Simulation summary

With G₀W₀@r2SCAN, before the exciton, we obtain for GeTe2Se2S6O18F6 (space group P-1) a theoretical G0W0 band gap without excitonic effects of 3.66 eV.

Calculations on CsY2BiO6 (space group R-3) with r2SCAN yield a cell volume per atom of 21.4 Å^3/atom.

With PBEsol, with independent particles, we obtain for Ti3Re6Al (space group Amm2) (gap: HSE06, wavelength: 365, period: 100, width: 30, height: 150) a n (film, λ = 365 nm) of 3.94 and a thin-film extinction coefficient (k) at λ = 365 nm of 3.79.

With r2SCAN+rVV10, we obtain for the (1 0 -2) surface plane of CaCo2O4 (space group P2/m) (no spin) a surface energy per unit area of 1.88 J/m^2.